compound & space group & system & functional & result \\
\hline
Ac1 Al1 O3 & Pm-3m & - & HSEsol & computed direct band gap 5.50 eV; mass density 8.97 g/cc \\
NbNi15Sb4 & P4/mmm & (110) surface & DFT-r2SCAN & γ_surf 1.7 J/m² \\